First-principles data

Formula, Space group, System, Theory, Remark, Result
InCu₂ScO₄, "P3̄m1, no. 164", -, HSE06 hybrid DFT, -, calculated bandgap energy 2.11 eV
Zn₄CdMgSe₂Te₄, "C222, no. 21", -, r²SCAN+SOC, -, ΔEf -0.69 eV atom⁻¹
MnPt3O6, Cmmm, -, HISS, not the ground state, calculated bandgap energy 1.88 eV
V₃Ta₂Ge, "R3̄m, no. 166", -, DFT (PBEsol), -, ΔEf -0.27 eV atom⁻¹
CrVMoTiC₂, "P4mm, no. 99", -, r2SCAN meta-GGA, without LO-TO splitting, highest optical phonon frequency at Γ 716 1/cm
InAgZr₂, "Pmmm, no. 47", -, HISS, -, calculated bandgap energy 0.00 eV
HfBa₂S₄, "I4/mmm, no. 139", -2.25% biaxial strain in the (001) plane, r2SCAN meta-GGA, -, calculated Eg (direct) 1.251 eV
Ca₃BBiO₃, "P6₃/mmc, no. 194", -, DFT (PBEsol), -, calculated Eg (direct) 1.916 eV